We ran r2SCAN on HSE06 geometries on the B-Sn pair (B_Si–Sn_Si) in low quartz (SiO2) (charge 0, spin 1/2, about C1 symmetry, nucleus: O with 1 B at 1.49 Å and 1 Si at 1.65 Å, 2.1 Å from the atom with the most spin) and found that its quadrupolar coupling constant χ of oxygen-17 is 8.05 MHz and its spin density integrated over the atom's Voronoi cell is 0.425 electrons.
We ran r2SCAN on HSE06 geometries on an Al substitutional on Hf (Al_Hf) in monoclinic HfO2 (charge +1, spin 1, about C1 symmetry, nucleus: O with 3 Hf at 2.05 to 2.15 Å, 4.65 Å from the atom with the most spin) (remark: a lower, rearranged state exists; the sign means little, as η is near 1) and found that its quadrupolar coupling constant χ of oxygen-17 is -1.09 MHz.